formula  system  functional  distance between the Nb and I atoms whose bond is broken in the reaction [Å]  bond order (Mayer) of the Nb–I bond broken on going from reactants to products  distance between the H and N atoms whose bond is broken in the reaction [Å]  bond order (Mayer) of the H–N bond broken on going from reactants to products  distance between the Nb and N atoms that become bonded in the reaction [Å]  niobium-nitrogen bond order from Mayer analysis for the bond that the reaction forms
encounter complex of NbI5 and (CH3)2NNH2 in the gas-phase protolysis yielding Nb(CH3N(CH3)NH)I4 and HI  singlet  ωB97X-D3(BJ)  2.69  1.17  1.02  0.91  2.22  0.91